{"compound": "Cu6Zn", "space_group": "R-3", "system": "(10-11) surface, 12.7 Å film", "method": "r2SCAN", "density of states within about 0.2 eV of the Fermi level [states/eV per atom]": 0.297}
{"compound": "Al1 Nb6 W1", "space_group": "Pm-3, cubic", "system": "point defect Ga_Al, 1 out of 4", "method": "r2SCAN", "density of states within about 0.4 eV of the Fermi level [states/eV per atom]": 0.789}